At the PBEsol level, Bi substituting for Te in PbCdTe2 in R-3m (1 in 14) shows an energy of substitution of 1.09 eV. At the PET-OMAD-S (machine-learned potential) level, TaVC2 in P-6 shows a volume of 11.0 Å3/atom. At the r2SCAN+D3(BJ)-ATM level, a neutral O vacancy (3-fold site) in HfO2 in Pca21 (24-atom cell, O-rich) (remark: doubtful: it includes the strain energy of another functional's geometry) shows an E_form of 6.95 eV. According to SCAN, nitrogen at a substitutional site (NC) in carbon in Fmmm (1 of 48 replaced) (remark: doubtful: it includes the strain energy of another functional's geometry) has an energy of substitution of 0.46 eV. According to SevenNet-0 (machine-learned potential), an antimony-for-germanium substitution (SbGe) in ordered Ge0.125Si0.875 in R3m (1 of 4 replaced) has an energy of substitution of 0.51 eV. According to HSE06@PBE, antifluorite lithium telluride has a calculated bandgap of 3.16 eV. At the PBEsol level, Ba2S3(110) surface in I41md (8.3-Å-thick slab) shows a conduction band minimum below the vacuum level of 2.36 eV. According to LDA, an ultrathin sheet of ordered InSe0.5S0.5 in P-3m1 (layer count 1) has an effective mass of electrons of 0.20 m₀.